{"compound": "Ho5CuS4", "space_group": "#12", "method": "HSE", "remark": "4f levels left out", "calculated bandgap [eV]": 0.00}